DFT results

intermediate species in the vapor-phase ligand exchange of Al(CH3)3 with BH3 producing AlH(CH3)2 and BH2CH3, spin singlet, original and newly formed bonds coexisting | ωB97X-D3(BJ) | Al–C distance (bond broken in the reaction) 2.17 Å | Mayer bond order for the aluminum–carbon bond that undergoes cleavage in the reaction 0.42 | B–H distance (bond broken in the reaction) 1.29 Å | Mayer bond order for the boron–hydrogen bond that undergoes cleavage in the reaction 0.51 | separation of the aluminum and hydrogen atoms between which the reaction forms a bond 1.73 Å | MBO(Al–H) for the bond formed during the reaction 0.44
the product complex of the gas-phase ligand exchange Ru(C2H5)Cp(CO)2 + AlH3 → RuHCp(CO)2 + AlH2(C2H5), singlet | ωB97X-D3(BJ) | separation of the aluminum and carbon atoms between which the reaction forms a bond 1.97 Å | MBO(Al–C) for the bond formed during the reaction 1.00
gaseous AlMe2(OtBu) | PBE0-D3(BJ) | central-atom-to-ligand Al-C distance 1.953 Å | central-atom-to-ligand Al-O distance 1.693 Å | intrinsic atomic orbital charge on the central Al 1.25 e | net atomic charge of the central aluminum atom by Bader partitioning 2.36 e
intermediate species in the vapor-phase ligand exchange of Al(C2H5)3 with Al(CH3)3 producing Al(C2H5)2(CH3) and Al(C2H5)(CH3)2, spin singlet, original and newly formed bonds coexisting | ωB97X-D3(BJ) | Al–C distance for the longer bond formed in the reaction 2.14 Å | MBO of the longer Al–C bond formed by the reaction 0.53